Simulation summary

| Crystal | Space group | Functional | Result |
|---|---|---|---|
| rubidium gadolinium fluoride RbGd2F7 | Cmmm | r2SCAN | elastic modulus c44 3.3 GPa; elastic modulus c55 9.9 GPa; elastic modulus c66 19.1 GPa |
| ScYO2Se | P21/m | r2SCAN | elastic modulus c46 -11.8 GPa |